Calculated properties

BiGa2N3 in P3m1, lattice fixed to that of InGa2N3; HSE03 (remark: doubtful: the step to a band edge, which was taken from another method's bands, may not hold here); calculated electronic band gap: 0.25 eV